HfCr$_{2}$SiC$_{4}$ [No. 156]; DFT-HSE06; lowest ω$_{opt}$(Γ) (< 0 if imaginary) 81.85 cm⁻¹
VCu$_{3}$ [No. 139], in the unit cell of VNi$_{3}$; DFT-HSE06; lowest ω$_{opt}$(Γ) (< 0 if imaginary) 220.6 cm⁻¹
SnH$_{4}$ [No. 15], external pressure of 2 GPa; optPBE-vdW; lowest ω$_{opt}$(Γ) (< 0 if imaginary) 42.16 cm⁻¹
HfV$_{2}$N [No. 129]; DFT-HSE06; lowest ω$_{opt}$(Γ) (< 0 if imaginary) -139.9 cm⁻¹
GeSi$_{5}$N$_{8}$ [No. 216], uniaxial strain ε = +0.8% along [111]; DFT-r2SCAN; lowest ω$_{opt}$(Γ) (< 0 if imaginary) 292.0 cm⁻¹; lattice thermal conductivity (κ$_{xx}$ + κ$_{yy}$ + κ$_{zz}$)/3 at room temperature 76.84 W/m·K; lattice thermal conductivity κ$_{⊥}$ (normal to c) at room temperature 76.51 W/m·K; κ$_{L}$,c(300 K) 77.50 W/m·K; orientation-averaged phonon thermal conductivity at room temperature for isotopically pure material 81.70 W/m·K
Ga$_{3}$Al$_{3}$TeSe$_{2}$S$_{3}$ [No. 157], (0001) in-plane biaxial strain of +2%, no out-of-plane cell relaxation; PET-OMat-S+D3(BJ) (machine-learned potential); lowest ω$_{opt}$(Γ) (< 0 if imaginary) 63.16 cm⁻¹
CSe$_{2}$ [No. 64]; r²SCAN+D3(BJ) (remark: doubtful: two programs disagree under rVV10); lowest ω$_{opt}$(Γ) (< 0 if imaginary) 31.41 cm⁻¹
Ti$_{5}$Ir [No. 123]; DFT-r2SCAN; lowest ω$_{opt}$(Γ) (< 0 if imaginary) 108.9 cm⁻¹